First-principles data

a-InGaZnO4 (low density, 5.24 g/cc), In atom (neighbours O at 2.02, 2.08, 2.12 and 2.15 Å; nearest metal Zn at 3.28 Å; 6.05 Å from the defect) at an O vacancy (charge +1; the missing O was bonded to 1 In, 1 Ga and 1 Zn; nearest metals In at 1.8 Å, Zn at 2.1 Å, Ga at 2.8 Å, In at 3.0 Å and Ga at 3.3 Å) by r2SCAN (remark: not checked against measurements; a learned potential made the glass; this method's Ga and In couplings were 30 to 70% too small in two measured radicals; the isotropic part lacks core polarization; this form is never the stable one in HSE06) => isotropic ¹¹⁵In hyperfine coupling 43.0 MHz, principal ¹¹⁵In hyperfine value (smallest in size) 42.7 MHz, principal ¹¹⁵In hyperfine value (middle in size) 42.8 MHz, principal ¹¹⁵In hyperfine value (largest in size) 43.4 MHz